When the reaction SiH2Cl2(g) → SiH2Cl* + Cl* (dissociative adsorption) at the two atoms of one dimer (bare Si and bare Si) on Si(001)-2×1 with H background coverage around the reaction site and one Ga atom just beneath that site (lateral cell area of 2.36 nm²) is calculated with r²SCAN+rVV10, the R(Si-Si) in the transition-state geometry, new bond is 2.72 angstrom, the d(Cl–Si) at the TS (bond formed) is 2.26 angstrom, the d(Si–Cl) at the TS (bond cleaved) is 2.32 angstrom and the lower bound on ν_imag at the transition state is 151 1/cm.
We ran r²SCAN+rVV10 on the reaction SiH3CH3(g) → SiH2CH3* + H* (dissociative adsorption) at two neighbouring atoms of a step's edge (bare Si and bare Si) on otherwise H-terminated Si(001)-(2×1) with nonrebonded SB steps (lateral cell area of 4.73 nm²) and found that its R(Si-Si) in the transition-state geometry, new bond is 3.17 angstrom, its d(H–Si) at the TS (bond formed) is 1.68 angstrom, its d(Si–H) at the TS (bond cleaved) is 1.70 angstrom and its lower bound on ν_imag at the transition state is 114 1/cm.
When the reaction SiH2Cl2(g) → SiHCl2* + H* (dissociative adsorption) at the two atoms of one dimer (bare Si and bare Si) on clean Si(001)-(2×1) with a subsurface C atom under the reaction site (lateral cell area of 2.36 nm²) is calculated with r²SCAN+rVV10, the R(Si-Si) in the transition-state geometry, new bond is 3.00 angstrom, the d(H–Si) at the TS (bond formed) is 1.68 angstrom, the d(Si–H) at the TS (bond cleaved) is 1.61 angstrom and the lower bound on ν_imag at the transition state is 109 1/cm.
We ran r²SCAN+rVV10 on the reaction SiH4(g) + H* → SiH3* + H2(g) (exchange with a surface group; the molecule's Si atom gives one of its own H atoms to the leaving group, and takes the surface's) at a surface Si atom on H/Si(001)-(2×1) with one subsurface Ge atom under the active site (lateral cell area of 2.36 nm²) and found that its R(Si-Si) in the transition-state geometry, new bond is 3.70 angstrom, its d(Si–H) at the TS (bond formed) is 2.83 angstrom, its R(H-H) in the transition-state geometry, new bond is 1.15 angstrom, its TS bond length r(Si–H), shortest of 3 bonds broken in the reaction is 1.50 angstrom, its TS bond length r(Si–H), longest of 3 bonds broken in the reaction is 1.65 angstrom and its lower bound on ν_imag at the transition state is 1052 1/cm.
We ran r²SCAN+rVV10 on the reaction SiH4(g) + H* → SiH3* + H2(g) (exchange with a surface group; the molecule's Si atom gives one of its own H atoms to the leaving group, and takes the surface's) at a surface Si atom on H/Si(001)-(2×1) with one subsurface P atom under the active site (lateral cell area of 2.36 nm²) and found that its R(Si-Si) in the transition-state geometry, new bond is 3.92 angstrom, its d(Si–H) at the TS (bond formed) is 2.92 angstrom, its R(H-H) in the transition-state geometry, new bond is 1.15 angstrom, its TS bond length r(Si–H), shortest of 3 bonds broken in the reaction is 1.49 angstrom, its TS bond length r(Si–H), longest of 3 bonds broken in the reaction is 1.64 angstrom and its lower bound on ν_imag at the transition state is 1045 1/cm.
When the reaction Si2H6(g) → Si2H5* + H* (dissociative adsorption) at the two atoms of one dimer (bare Si and bare Si) on clean Si0.75Ge0.25(001)-2×1, strained to the lattice of Si (−1.0%) (2.36 nm² cell) is calculated with r²SCAN+rVV10 (remark: one random arrangement of the alloy), the R(Si-Si) in the transition-state geometry, new bond is 2.90 angstrom, the d(H–Si) at the TS (bond formed) is 1.62 angstrom, the d(Si–H) at the TS (bond cleaved) is 1.69 angstrom and the lower bound on ν_imag at the transition state is 139 1/cm.
We ran r²SCAN+rVV10 on the reaction SiH3CH3(g) → SiH2CH3* + H* (dissociative adsorption) at the two atoms of one dimer (bare Si and bare Si) on clean Si(001)-(2×1) with one Sb substituted at the closest like top-layer site that is not bonded to the reaction site (lateral cell area of 2.36 nm²) and found that its R(Si-Si) in the transition-state geometry, new bond is 2.83 angstrom, its d(H–Si) at the TS (bond formed) is 1.59 angstrom, its d(Si–H) at the TS (bond cleaved) is 1.74 angstrom and its lower bound on ν_imag at the transition state is 137 1/cm.
We ran r²SCAN+rVV10 on the reaction SiH3CH3(g) → SiH2CH3* + H* (dissociative adsorption) at the two atoms of one dimer (bare Si and bare Si) on clean Si0.25Ge0.75(001)-2×1 (2.51 nm² cell) (remark: one random arrangement of the alloy) and found that its R(Si-Si) in the transition-state geometry, new bond is 2.80 angstrom, its d(H–Si) at the TS (bond formed) is 1.60 angstrom, its d(Si–H) at the TS (bond cleaved) is 1.73 angstrom and its lower bound on ν_imag at the transition state is 140 1/cm.
When the reaction SiH2Cl2(g) → SiH2Cl* + Cl* (dissociative adsorption) at the two atoms of one dimer (bare Si and bare Si) on otherwise H-covered Si(001)-2×1, with one Sn atom just under the site (2.36 nm² cell) is calculated with r²SCAN+rVV10, the R(Si-Si) in the transition-state geometry, new bond is 2.98 angstrom, the d(Cl–Si) at the TS (bond formed) is 2.38 angstrom, the d(Si–Cl) at the TS (bond cleaved) is 2.18 angstrom and the lower bound on ν_imag at the transition state is 59 1/cm.